According to PBEsol, Al3As2In3PSb3 (space group Cm) has a minimum distance from Al to its nearest neighbors of 2.412 Å and a longest Al bond length in the first coordination shell of 2.689 Å.
According to PBEsol, AlCu2InO4 (space group C2/m) has a minimum distance from Al to its nearest neighbors of 1.908 Å and a longest Al bond length in the first coordination shell of 1.973 Å.
At the PBEsol level, AlAs2In3N2 (space group Pm) shows a minimum distance from Al to its nearest neighbors of 1.881 Å and a longest Al bond length in the first coordination shell of 2.024 Å.
According to r²SCAN, AlCs2GaS4 (space group C2) has a minimum distance from Al to its nearest neighbors of 2.257 Å and a longest Al bond length in the first coordination shell of 2.259 Å.
According to PBEsol, GaAl3AsSb3 (space group Cm) has a minimum distance from Al to its nearest neighbors of 2.474 Å and a longest Al bond length in the first coordination shell of 2.706 Å.
At the PBEsol level, Al2CdSe2Te2 (space group C2) shows a minimum distance from Al to its nearest neighbors of 2.418 Å and a longest Al bond length in the first coordination shell of 2.626 Å.
At the PBE level, Al5As3GaP3 (space group Cm) shows a minimum distance from Al to its nearest neighbors of 2.384 Å and a longest Al bond length in the first coordination shell of 2.477 Å.
At the PBE level, Al2Cd2InO8Sc (space group Pm) shows a minimum distance from Al to its nearest neighbors of 1.849 Å and a longest Al bond length in the first coordination shell of 1.947 Å.